Computed values

TASK run on interstitial H near the interface of amorphous HfO2 on amorphous InGaZn4O7, 0.5 Å into the amorphous InGaZn4O7 from interface 2, bonded to 1 O at charge +1, bonded to 2 Zn at charge -1 (remark: one site in one model; one charge is only metastable; the glass itself may hold the carrier; its depth differs with its charge; the same calculation in HSE06 missed its lab check) finished: E(+1/-1) − EV, with EV of amorphous InGaZn₄O₇ = 2.38 eV
r2SCAN meta-GGA run on O vacancy with 2 N in place of 2 O beside it near the interface of amorphous Al₂O₃ on amorphous InGaZn₄O₇, 0.1 Å into the amorphous Al2O3 from interface 1 (remark: one site in one model; the defect moves or rebonds away from this site; includes a wider rearrangement of the stack; the same calculation in HSE06 missed its lab check) finished: E(+3/0) − EV, with EV of amorphous InGaZn₄O₇ = 1.04 eV